Calculated properties

| crystal | symmetry | method | result |
|---|---|---|---|
| L12 PdNi₃ | - | DFT (PBE) | volume 12.1 Å³ per atom |
| MoCrB₄ | P6/mmm | DFT (PBE) | net moment 0.00 μB per atom |